First-principles data

| compound | space group | functional | result |
|---|---|---|---|
| Cu2Si | Immm | r²SCAN | Bader volume averaged over Cu sites 11.2 Å^3; Bader volume averaged over Si sites 13.4 Å^3 |
| C20H36N2O4 | P-1, No. 2 | r2SCAN+rVV10 | Bader volume averaged over C sites 8.2 Å^3; Bader volume averaged over H sites 6.4 Å^3; Bader volume averaged over O sites 17.6 Å^3; Bader volume averaged over N sites 14.0 Å^3 |
| Pr2Cu2Cd | C2/m, No. 12 | r²SCAN | Bader volume averaged over Pr sites 23.0 Å^3; Bader volume averaged over Cu sites 19.9 Å^3; Bader volume averaged over Cd sites 31.4 Å^3 |
| YMgAu2 | P4/mmm, No. 123 | r²SCAN | Bader volume averaged over Y sites 14.9 Å^3; Bader volume averaged over Mg sites 6.2 Å^3; Bader volume averaged over Au sites 30.2 Å^3 |
| AuZr4N3 | P6_3/mmc, No. 194 | r²SCAN | Bader volume averaged over Au sites 26.1 Å^3; Bader volume averaged over Zr sites 12.5 Å^3; Bader volume averaged over N sites 12.7 Å^3 |
| ScPdAu6 | C2/m | r²SCAN | Bader volume averaged over Sc sites 10.0 Å^3; Bader volume averaged over Pd sites 15.8 Å^3; Bader volume averaged over Au sites 18.8 Å^3 |
| TaNi5Pt6 | Cmmm, No. 65 | r²SCAN | Bader volume averaged over Ta sites 11.3 Å^3; Bader volume averaged over Ni sites 10.3 Å^3; Bader volume averaged over Pt sites 16.7 Å^3 |
| La4Bi4O3S8F | I-42m, No. 121 | r2SCAN+rVV10 | Bader volume averaged over La sites 19.2 Å^3; Bader volume averaged over Bi sites 23.4 Å^3; Bader volume averaged over O sites 12.7 Å^3; Bader volume averaged over S sites 28.0 Å^3; Bader volume averaged over F sites 11.4 Å^3 |
| C12H12CuN2O2S | P-1, No. 2 | r2SCAN+rVV10 | Bader volume averaged over N sites 15.6 Å^3; Bader volume averaged over H sites 6.6 Å^3; Bader volume averaged over Cu sites 11.8 Å^3; Bader volume averaged over C sites 9.8 Å^3; Bader volume averaged over O sites 13.5 Å^3; Bader volume averaged over S sites 33.3 Å^3 |
| Sr2Cu3InSn4 | P-4m2, No. 115 | r²SCAN | Bader volume averaged over Sr sites 19.9 Å^3; Bader volume averaged over Cu sites 18.9 Å^3; Bader volume averaged over In sites 24.4 Å^3; Bader volume averaged over Sn sites 28.7 Å^3 |
| La2RhZn7 | P-4m2, No. 115 | r²SCAN | Bader volume averaged over La sites 22.8 Å^3; Bader volume averaged over Rh sites 21.8 Å^3; Bader volume averaged over Zn sites 17.7 Å^3 |
| FeCo3 | Pm-3m, No. 221 | r²SCAN | Bader volume averaged over Fe sites 10.6 Å^3; Bader volume averaged over Co sites 11.2 Å^3 |
| KBa3US6 | R-3c | r2SCAN+rVV10 | Bader volume averaged over K sites 20.6 Å^3; Bader volume averaged over Ba sites 27.4 Å^3; Bader volume averaged over U sites 17.9 Å^3; Bader volume averaged over S sites 32.8 Å^3 |
| RhPt3Cu2 | P4/mmm, No. 123 | r²SCAN | Bader volume averaged over Rh sites 13.4 Å^3; Bader volume averaged over Pt sites 16.5 Å^3; Bader volume averaged over Cu sites 10.1 Å^3 |
| CaNb2Al4 | I4/mmm, No. 139 | r²SCAN | Bader volume averaged over Ca sites 13.4 Å^3; Bader volume averaged over Nb sites 20.1 Å^3; Bader volume averaged over Al sites 19.5 Å^3 |
| Ni2H | P-3m1, No. 164 | r²SCAN | Bader volume averaged over Ni sites 10.1 Å^3; Bader volume averaged over H sites 2.9 Å^3 |